AlH(CH3) adsorbed on Al/Ni-terminated NiAl(110) precovered with 3.0 Me-amd per nm², 1.64 nm² cell, Me-amd: N,N'-dimethylacetamidinate | r²SCAN+rVV10//rev-vdW-DF2 (remark: the same calculation in rev-vdW-DF2 missed its lab check on clean surfaces) | E_f relative to Al(s) and CH4(g): -0.65 eV